DFT results

4H-SiC, point defect As_{i}, at the energy minimum of the migration path | r²SCAN (remark: a rival form or path lies close; not checked against measurements) | relaxation volume for q = +1, EF at the VBM 28.3 Å^3 | relaxation volume in charge state +1 with the Fermi level at the conduction band minimum 28.7 Å^3
Au (space group Fm-3m), Ti on Au's site next to a vacancy of Au, in the lowest form on its migration path | PBEsol (remark: this method missed its lab check) | relaxation volume -8.6 Å^3
zinc-blende AlAs (space group F-43m), interstitial O, in the lowest form on its migration path | DD-r2SCAN (remark: a rival form or path lies close; not checked against measurements) | relaxation volume in charge state 0 12.9 Å^3
β-Ga2O3 (space group C2/m), (Mg_{Ga} + C_{O}) complex, global-minimum configuration found for each charge state | DD-r2SCAN (remark: the pair may not be bound; not checked against measurements) | relaxation volume for q = -1, EF at the VBM 8.8 Å^3 | relaxation volume in charge state -1 with the Fermi level at the conduction band minimum 1.6 Å^3 | slope of defect formation energy vs. (001) biaxial tensile strain, charge state -1, Fermi level at VBM -334 meV/% | rate of change of formation energy with axial tensile strain, stress applied along [100] only, charge -1, electron chemical potential at the valence band maximum -146 meV/%
cubic TiC, point defect Cu_{Ti} | r²SCAN (remark: not checked against measurements) | relaxation volume -0.8 Å^3 | strain derivative of the formation energy under tensile biaxial strain in the (001) plane 20 meV/% | strain coefficient of the formation energy for uniaxial stress along [100], tension positive 8 meV/%
diamond cubic Si (space group Fd-3m), point defect Co_{i}, at the energy minimum of the migration path | HSE06 (remark: the same calculation in r2SCAN missed its lab check) | relaxation volume for q = +1, EF at the VBM 4.5 Å^3 | relaxation volume in charge state +1 with the Fermi level at the conduction band minimum 1.6 Å^3
rock-salt TiN (space group Fm-3m), point defect V_{N} | PBEsol (remark: not checked against measurements) | relaxation volume -0.3 Å^3 | strain derivative of the formation energy under tensile biaxial strain in the (001) plane 10 meV/% | strain coefficient of the formation energy for uniaxial stress along [100], tension positive 4 meV/%
InGaZnO4 (space group P2/m), (Zn_{Ga} + Ga_{Zn}) complex, ordered cation sublattice, most stable configuration taken separately for each charge state | HSE06 (remark: not checked against measurements) | relaxation volume in charge state 0 0.4 Å^3 | biaxial strain coefficient of the formation energy, (001) plane, tensile strain positive, charge state q = 0 5 meV/% | slope of defect formation energy vs. axial tensile strain, uniaxial stress in the [100] direction, q = 0 16 meV/%
monoclinic HfO2 (space group P21/c), Al on Hf's site, in its lowest form at each charge | HSE06 (remark: not checked against measurements) | relaxation volume for q = -1, EF at the VBM -4.4 Å^3 | relaxation volume in charge state -1 with the Fermi level at the conduction band minimum -4.5 Å^3 | slope of defect formation energy vs. (001) biaxial tensile strain, charge state -1, Fermi level at VBM 140 meV/% | rate of change of formation energy with axial tensile strain, stress applied along [100] only, charge -1, electron chemical potential at the valence band maximum -3 meV/%
rutile SnO2 (space group P4_2/mnm), point defect Li_{i}, at the energy minimum of the migration path | HSE06 (remark: not checked against measurements) | relaxation volume for q = +1, EF at the VBM 4.2 Å^3 | relaxation volume in charge state +1 with the Fermi level at the conduction band minimum 13.0 Å^3
B2 RuAl (space group Pm-3m), Ge on Ru's site | RPBE (remark: not checked against measurements) | relaxation volume 3.8 Å^3 | strain derivative of the formation energy under tensile biaxial strain in the (001) plane -49 meV/% | strain coefficient of the formation energy for uniaxial stress along [100], tension positive -17 meV/%
cubic Y2O3 (space group Ia-3), (V_{Y} + N_{O}) complex, global-minimum configuration found for each charge state | r²SCAN (remark: not checked against measurements) | relaxation volume in charge state 0 4.1 Å^3
zinc-blende Si0.5Ge0.5 (space group F-43m), point defect Zn_{i}, ordered alloy, lowest-energy configuration for each charge state | r²SCAN (remark: not checked against measurements) | relaxation volume for q = +1, EF at the VBM 13.4 Å^3 | relaxation volume in charge state +1 with the Fermi level at the conduction band minimum 10.5 Å^3 | slope of defect formation energy vs. (001) biaxial tensile strain, charge state +1, Fermi level at VBM -91 meV/% | rate of change of formation energy with axial tensile strain, stress applied along [110] only, charge +1, electron chemical potential at the valence band maximum -44 meV/%
theta-Al2O3 (space group C2/m), point defect Na_{i}, at the energy minimum of the migration path | PBEsol (remark: a rival form or path lies close; not checked against measurements) | relaxation volume for q = +1, EF at the VBM 12.5 Å^3 | relaxation volume in charge state +1 with the Fermi level at the conduction band minimum 19.7 Å^3
α-GaN, point defect Be_{i}, at the energy minimum of the migration path | r²SCAN (remark: a rival form or path lies close; not checked against measurements) | relaxation volume for q = +2, EF at the VBM 7.6 Å^3 | relaxation volume in charge state +2 with the Fermi level at the conduction band minimum 19.0 Å^3
ordered Hf0.5Zr0.5O2 (space group Pc), (H_{i} + Al_{Zr}) complex, ordered alloy, lowest-energy configuration for each charge state | DD-r2SCAN (remark: not checked against measurements) | relaxation volume in charge state 0 -1.4 Å^3 | biaxial strain coefficient of the formation energy, (001) plane, tensile strain positive, charge state q = 0 45 meV/% | slope of defect formation energy vs. axial tensile strain, uniaxial stress in the [100] direction, q = 0 -54 meV/%